Simulation summary

Within r²SCAN+rVV10, initially bare AlN(10-10), after adsorbing 9.7 HBr per nm² (0.93 nm² cell) (remark: a rebuilt layer, which a real surface needn't reach) is found to have a highest occupied level of the slab's upper half (relative to vacuum) of -7.66 eV and a lowest unoccupied level of the slab's upper half (relative to vacuum) of -3.57 eV.
Within r²SCAN+rVV10, initially bare anatase TiO2(101), after replacing 2.6 O per nm² by S (1.16 nm² cell) is found to have a highest occupied level of the slab's upper half (relative to vacuum) of -6.89 eV and a lowest unoccupied level of the slab's upper half (relative to vacuum) of -5.42 eV.